First-principles data

Mg2 Se1 Te1 [R3m, No. 160] by HSEsol => calculated smallest direct gap 2.477 eV
Co2CrTe4 [P-42m] by BEEF-vdW (remark: not the ground state; doubtful) => net moment 0.30 μB/atom
Ni1 Pd1 Pt8 [P4/m, No. 83], biaxial ε_∥ = -1.6%, (001) plane by r²SCAN (remark: doubtful: the cells may be in different spin or electronic states, so their differences needn't come from the stated change; without LO-TO splitting) => top optical phonon 209 cm-1
La2 Se3 [C2/m, No. 12], keeping the Y2Se3 lattice by HSE => calculated band gap 1.86 eV; vs measured: unstrained La2 Se3 (I-43d): band gap 2.3 eV
TeSe2 [C2], -3% uniaxial strain along [010], other dimensions held by HSE06+D3 => calculated band gap 1.55 eV
Sr5MgO6 [C2/m] by r²SCAN => shortest distance from Sr to its first shell of neighbours 2.489 Å, longest distance from Sr to its first shell of neighbours 2.690 Å
Ge5 Si3 [Pm, No. 6], biaxial ε_∥ = +2.4%, (001) plane by MACE-MPA-0 (machine-learned potential) => energy relative to the unstrained cell 12.54 meV/atom, mean in-plane stress, positive in tension 3.622 GPa
Ni1 P3 Si2 [Imm2, No. 44], uniaxial strain ∥ [100]: +3%, transverse dimensions constant by SCAN+rVV10 => density of states within about 0.2 eV of the Fermi level 0.263 states/eV per atom
BeZn3O4 [I-42m] by r²SCAN (remark: without LO-TO splitting) => top optical phonon 673 cm-1
Au4 Sc1 Y3 [P4/mmm, No. 123] by GGA-PBEsol => volume 21.5 Å³/atom
Mg1 N1 Zr3 [Pm-3m, No. 221], keeping the MgTi3N lattice by r2SCAN+SOC => density of states within about 0.2 eV of the Fermi level 0.325 states/eV per atom
Al4 N1 Sb3 [I-42m, No. 121], ε_[110] = +3%, uniaxial by HSE03+SOC => volume 23.1 Å³/atom
Ag1 Ba1 Ga3 [I4mm, No. 107] by GGA-PBEsol (remark: doubtful) => Drude plasma energy (along c) 4.464 eV
Al1 In2 P2 Sb1 [P-3m1, No. 164] by r2SCAN+rVV10 (remark: doubtful: it includes the strain energy of another functional's geometry) => energy of formation -0.14 eV/atom
Ga1 K1 S4 Sn1 [I-4, No. 82], biaxial ε_∥ = -1.5%, (001) plane by TM => energy relative to the unstrained cell 2.366 meV/atom, mean in-plane stress, positive in tension -0.823 GPa
Au4 Si1 [I-42m, No. 121] by HSE => lowest optical phonon at the zone centre (negative if imaginary) 30.10 cm⁻¹
Cd6 Ga2 N1 [Fm-3m, No. 225] by PET-OMAD-S (machine-learned potential) (remark: without LO-TO splitting) => top optical phonon 324 cm-1
Ag1 Br1 I5 Na2 Y1 [P1, No. 1] by r²SCAN => volume 37.9 Å³/atom
Cs2PoBrCl5 [I4mm], +2% biaxial strain in the (100) plane by GGA-PBEsol => lowest optical phonon at the zone centre (negative if imaginary) 17.89 cm⁻¹, mean electronic relative permittivity 3.301, long-wavelength refractive index (mean over directions) 1.817
C1 Hf4 O3 [P4/mmm, No. 123] by GGA-PBEsol => energy of formation -1.94 eV/atom
O6 Pb1 Ru1 Te1 [P312, No. 149], biaxial ε_∥ = -1%, (0001) plane by HISS => calculated band gap 2.87 eV
AuAg3 [I4/mmm], -2% biaxial strain in the (001) plane by GGA-PBEsol => lowest optical phonon at the zone centre (negative if imaginary) 96.37 cm⁻¹
CaMg3H4As4 [P2] by GGA-PBEsol (remark: without LO-TO splitting) => top optical phonon 1967 cm-1
As2 Te5 [Fdd2, No. 43] by r2SCAN0 => calculated smallest direct gap 2.102 eV